Computed values

When Pd3CoPtNi7 (Pmm2) is calculated with PBEsol, the net magnetic moment μ is 0.66 Bohr magnetons per atom.
When CaMnCl4 (P2/m) is calculated with BEEF-vdW, the net magnetic moment μ is 0.83 Bohr magnetons per atom.
When the (110) surface of CrGeO4 (I41md) (8.8 Å film) is calculated with LDA, the net magnetic moment μ is 0.33 Bohr magnetons per atom.
We ran r2SCAN on LaFeCoAsN (Cmc2<sub>1</sub>) and found that its net magnetic moment μ is 0.89 Bohr magnetons per atom.
When Mo2CoRh5 (Amm2) is calculated with PBEsol, the net magnetic moment μ is 0.07 Bohr magnetons per atom.
We ran HSE06 on a nanosheet of Mn<sub>2</sub>NiO<sub>8</sub> (P-3) (1 ML) and found that its net magnetic moment μ is 0.18 Bohr magnetons per atom.
We ran rVV10 on a nanosheet of Mo<sub>2</sub>VSe<sub>6</sub> (Cm) (2-layer-thick film) and found that its net magnetic moment μ is 0.08 Bohr magnetons per atom.
We ran HISS on Ca<sub>4</sub>Mg<sub>2</sub>CoRh<sub>3</sub> (C2) and found that its net magnetic moment μ is 0.19 Bohr magnetons per atom.
We ran HISS on MnFe<sub>3</sub>Co (Cmmm) (remark: doubtful: the run may have ended in a false, metastable or unconverged electronic or spin state) and found that its net magnetic moment μ is 2.58 Bohr magnetons per atom.
When Mn<sub>2</sub>Hg<sub>5</sub>(100) (P4/mbm) (4.9 Å slab) is calculated with LDA, the net magnetic moment μ is 1.20 Bohr magnetons per atom.
When Co<sub>2</sub>Pt<sub>2</sub>Ni<sub>5</sub> (C2/m) is calculated with HSE06 (remark: doubtful: it relaxed to a cell whose proportions differ from the given one's by over 8%), the net magnetic moment μ is 1.09 Bohr magnetons per atom.
We ran PBEsol on a (10-10) slab of Ti<sub>6</sub>NiAs<sub>2</sub> (with a thickness of about 12 Å, orientation given in the ordered crystal's own axes) and found that its net magnetic moment μ is 0.16 Bohr magnetons per atom.
When Co<sub>3</sub>Ag<sub>3</sub>Cu(11-20) (R3m) (4.0 Å slab) is calculated with r2SCAN, the net magnetic moment μ is 0.84 Bohr magnetons per atom.
We ran HSE06 on BaCoF<sub>6</sub>(11-20) (R-3m) (10.9 Å slab) (remark: doubtful: the cell isn't fully relaxed) and found that its net magnetic moment μ is 0.46 Bohr magnetons per atom.
When Sc<sub>2</sub>Co<sub>3</sub>Ga(10-10) (P6<sub>3</sub>/mmc) (4.3 Å slab) is calculated with r2SCAN+rVV10, the net magnetic moment μ is 0.68 Bohr magnetons per atom.
We ran HSE12s on the (10-10) surface of NaTl2CrCl6 (P-3m1) (6.0 Å film) and found that its net magnetic moment μ is 0.30 Bohr magnetons per atom.
When double perovskite Sr<sub>2</sub>CeIrO<sub>6</sub>(010) (5.8 Å slab) is calculated with HISS, the net magnetic moment μ is 0.10 Bohr magnetons per atom.
We ran HSE06 on SrCuMnSe<sub>3</sub>(110) (Cmcm) (11.2 Å slab) and found that its net magnetic moment μ is 0.67 Bohr magnetons per atom.
When Sr<sub>4</sub>FePtO<sub>8</sub> (Cmmm) is calculated with r2SCAN, the net magnetic moment μ is 0.30 Bohr magnetons per atom.
We ran PBEsol on a (110) slab of Ti<sub>4</sub>AgZn (t ≈ 8 Å, outermost Ag atoms replaced with Au) and found that its net magnetic moment μ is 0.34 Bohr magnetons per atom.
When FeCoPt<sub>3</sub>Ni<sub>4</sub> (Cm) is calculated with HSE06, the net magnetic moment μ is 1.19 Bohr magnetons per atom.
We ran BEEF-vdW on CoNiCu<sub>2</sub> (C2/m) and found that its net magnetic moment μ is 0.54 Bohr magnetons per atom.
When the (10-10) surface of Hf2Fe3Sn (P63/mmc) (4.4 Å film) is calculated with r2SCAN, the net magnetic moment μ is 0.78 Bohr magnetons per atom.
When CeAgSi<sub>2</sub>(001) (Cmcm) (6.2 Å slab) is calculated with PBEsol, the net magnetic moment μ is 0.23 Bohr magnetons per atom.
When Fe<sub>3</sub>Si(0001) (P6<sub>3</sub>/mmc) (4.1 Å slab) is calculated with rVV10, the net magnetic moment μ is 1.52 Bohr magnetons per atom.
When ordered MnAl<sub>0.75</sub>Ga<sub>0.25</sub>Ge (I4mm) is calculated with HSE06, the net magnetic moment μ is 1.22 Bohr magnetons per atom.
When cobalt gold nitride (Co3AuN) (Pm-3m, no. 221) is calculated with HSE06, the net magnetic moment μ is 1.10 Bohr magnetons per atom.
When the (001) surface of IrIn2O6 (P42/mnm) (9.8 Å film) is calculated with HSE06, the net magnetic moment μ is 0.33 Bohr magnetons per atom.
When Hf<sub>3</sub>MnIr<sub>2</sub>(110) (P4/mmm) (4.6 Å slab) is calculated with HSE03, the net magnetic moment μ is 0.51 Bohr magnetons per atom.
We ran HSE03 on the (010) surface of Ag3MnF7 (Cm) (7.1 Å film) and found that its net magnetic moment μ is 0.27 Bohr magnetons per atom.
When CoNi<sub>2</sub> (P-3m1) is calculated with rVV10, the net magnetic moment μ is 0.96 Bohr magnetons per atom.
We ran PBEsol+SOC on L12 FePd<sub>3</sub>(311) (3.5 Å slab) and found that its net magnetic moment μ is 1.09 Bohr magnetons per atom.